Calculations on a Zn atom (bonded to 4 O; 3.61 Å from the defect) at an O vacancy holding one H (charge -1; as H on metal; the missing O was bonded to 2 In and 1 Ga; nearest metals Ga at 1.7 Å, In at 1.9 Å, Ga at 3.3 Å, Zn at 3.6 Å and In at 3.7 Å) in amorphous InGaZnO4 of low density (4.75 g/cm³) with r2SCAN meta-GGA (remark: not checked against measurements; a learned potential made the glass; it may ionize in a larger cell; metals trap two of the electrons, and in HSE06 such forms are almost never as stable as charge +1; without the cell's charged background, about 0.2 eV higher per unit of positive charge; with the core hole its sign may differ) yield a Zn 1s binding energy shift in the initial-state approximation, relative to the Zn mean in the pristine film of 0.14 eV and an initial-state chemical shift of the Zn 1s XPS binding energy from the same atom's defect-free value of -0.26 eV.